Simulation summary

compound  case  method  result
homogeneous gas-phase protolytic reaction between WOCl4 and HI producing WOCl3I and HCl  -  ωB97X-D3(BJ)  reacting W-Cl bond length in reactant 1 2.28 Å; first-reactant Mayer bond order for the W–Cl bond that undergoes reaction 1.10; Hirshfeld partial charge on the W atom of the first reactant 0.69 e; r(H-I) for the reacting bond of reactant 2 1.61 Å; second-reactant Mayer bond order for the H–I bond that undergoes reaction 0.99
gas-phase TS for protolytic formation of W(NH2NH)Cl4 from WCl5 and N2H4 with release of HCl  doublet path, step 1 of 2  ωB97X-D3(BJ)  scissile W–Cl bond distance 3.40 Å; W–Cl Mayer BO (bond cleaved in the reaction) 0.21; scissile H–N bond distance 1.05 Å; H–N Mayer BO (bond cleaved in the reaction) 0.82; W–N distance (bond formed in the reaction) 2.14 Å; Mayer bond order of the W–N bond formed in the reaction 1.26
gas-phase reaction WCl5 + Si(O)(OSiH3)2 → W(OSiCl(OSiH3)2)Cl4  second reactant: a molecular model of a silanone, which is an Si=O; surface modeled: silica  ωB97X-D3(BJ)  reacting W-Cl bond length in reactant 1 2.30 Å; first-reactant Mayer bond order for the W–Cl bond that undergoes reaction 1.10; Hirshfeld partial charge on the W atom of the first reactant 0.51 e
reactant complex (RC) for the ligand-exchange reaction WOCl4 + Al(C2H5)3 → WO(C2H5)Cl3 + Al(C2H5)2Cl in the gas phase  S = 0  ωB97X-D3(BJ)  scissile W–Cl bond distance 2.45 Å; W–Cl Mayer BO (bond cleaved in the reaction) 0.65; scissile Al–C bond distance 2.06 Å; Al–C Mayer BO (bond cleaved in the reaction) 0.65; W–C distance (bond formed in the reaction) 2.57 Å; Mayer bond order of the W–C bond formed in the reaction 0.41